First-principles data

[PET-OMAD-S (machine-learned potential)] cubic strontium titanate (space group #221), (001)-plane biaxial strain: +4.5%, cell clamped out of plane: E_strain = 55.39 meV per atom, average in-plane stress (tensile positive) = 15.02 GPa
[DFT-LDA] Ba3BiNaO6 (space group #167), +2% [1-100] uniaxial strain: E_strain = 2.134 meV per atom, applied uniaxial stress (σ > 0 for tension) = 2.182 GPa
[PET-OMat-S (machine-learned potential)] CrHf4N6Nb (space group #164), +1.2% [0001] uniaxial strain: E_strain = 1.104 meV per atom, applied uniaxial stress (σ > 0 for tension) = 2.625 GPa
[PET-OMAD-S (machine-learned potential)] TiHfCN (space group R-3m), +2% uniaxial strain along [11-20]: E_strain = 4.983 meV per atom, applied uniaxial stress (σ > 0 for tension) = 7.449 GPa
[SevenNet-l3i5 (machine-learned potential)] PtSi2Ti (space group #31), under biaxial strain of -1.5% in the (001) plane: E_strain = 3.630 meV per atom, average in-plane stress (tensile positive) = -2.723 GPa
[GGA-PBEsol] GeNi3Pt3Si5 (space group #6), +2.4% shear deformation between [010] and [001]: E_strain = 2.378 meV per atom, τ = 2.451 GPa
[rigid-ion Morse (force field)] BaO6SrZr2 (space group #38), (100)-plane biaxial strain: +3%, cell clamped out of plane (remark: doubtful): E_strain = 33.58 meV per atom, average in-plane stress (tensile positive) = 11.21 GPa
[rigid-ion Morse (force field)] MgO3Zn2 (space group #119), under biaxial strain of +1.2% in the (001) plane: E_strain = 0.707 meV per atom, average in-plane stress (tensile positive) = 0.770 GPa
[SevenNet-l3i5+D3(BJ) (machine-learned potential)] vacancy-ordered double perovskite cesium platinum iodide, (001)-plane biaxial strain: +2.4%, cell clamped out of plane: E_strain = 3.751 meV per atom, average in-plane stress (tensile positive) = 0.576 GPa
[MACE-MPA-0 (machine-learned potential)] MnCoPtNi (space group Pmmm), -0.75% biaxial strain in the (100) plane: E_strain = 1.359 meV per atom, average in-plane stress (tensile positive) = -2.309 GPa
[GGA-PBE] Na2Si2O5 (sodium disilicate) (space group #123), under biaxial strain of +1% in the (100) plane: E_strain = -1.503 meV per atom, average in-plane stress (tensile positive) = -2.499 GPa
[GGA-PBEsol] cassiterite (tin dioxide), (001)-plane biaxial strain: +3%, cell clamped out of plane: E_strain = 23.14 meV per atom, average in-plane stress (tensile positive) = 9.643 GPa
[MEAM (force field)] Co (space group Fm-3m), +1.5% uniaxial strain along [111], other dimensions held: E_strain = 2.564 meV per atom, applied uniaxial stress (σ > 0 for tension) = 4.871 GPa
[PBE+D3(BJ)] HfO2 (hafnium oxide) (space group #164), +3.6% shear deformation between [11-20] and [0001]: E_strain = 0.204 meV per atom, τ = 0.113 GPa
[MACE-MPA-0 (machine-learned potential)] As2BaCoFe (space group #119), under biaxial strain of -1% in the (001) plane: E_strain = 0.979 meV per atom, average in-plane stress (tensile positive) = -0.802 GPa
[WC] MnSe (manganese selenide) (space group #166), (0001)-plane biaxial strain: +2%, cell clamped out of plane (remark: doubtful: it includes the strain energy of another functional's geometry): E_strain = 23.43 meV per atom